| Crystal | System | Functional | Result |
|---|---|---|---|
| fourth transition state in the aqueous cleavage of the Si-Sb bond of SiF3-SbH2 (a cluster model of antimony-doped silicon) by OH⁻ | 3 further explicit waters, etchant at 1 mol/L, associative path; at this point: H transfer | B3LYP-D4/C-PCM | Si-Sb distance (bond to the leaving group) 4.304 Å; magnitude of the imaginary frequency 1283 cm-1 |
| first intermediate in the aqueous cleavage of the Si-Sb bond of SiH2(OH)-SbH2 (a cluster model of antimony-doped silicon) by NH2O⁻ | 3 further explicit waters, etchant at 1 mol/L, associative path; at this point: adduct | B3LYP-D4/C-PCM | Si-Sb distance (bond to the leaving group) 3.061 Å |
| first transition state in the aqueous oxidation of the Si-Sb bond of SiH2(OH)-SbH2 (a cluster model of antimony-doped silicon) by H2O2 with F⁻ | 3 further explicit waters, etchant at 1 mol/L, its parts already together, multistep oxidation; at this point: Si-O forms and H transfer | B3LYP-D4/C-PCM | Si-Sb distance (bond to the leaving group) 2.612 Å; magnitude of the imaginary frequency 73 cm-1; Si-O distance (forming bond) 2.145 Å; angle between the forming bond and the bond to the leaving group 86 degrees |
| first transition state in the aqueous oxidation of the Si-Sb bond of SiF3-SbH2 (a cluster model of antimony-doped silicon) by H2O2 | 3 further explicit waters, etchant at 1 mol/L, multistep oxidation; at this point: Si-O forms and H transfer | B3LYP-D4/C-PCM | Si-Sb distance (bond to the leaving group) 2.593 Å; magnitude of the imaginary frequency 420 cm-1; Si-O distance (forming bond) 1.916 Å; angle between the forming bond and the bond to the leaving group 91 degrees |